Calculated properties

1. CuLa2Sn3 (Fmmm, orthorhombic): r2SCAN meta-GGA 5d orbital population per La atom (occupied states) 2.2, mean energy of the filled lanthanum 5d states measured from the Fermi level -1.99 eV, 4f orbital population per La atom (occupied states) 0.1, mean energy of the filled lanthanum 4f states measured from the Fermi level -1.68 eV, 3d orbital population per Cu atom (occupied states) 9.7, mean energy of the filled copper 3d states measured from the Fermi level -3.34 eV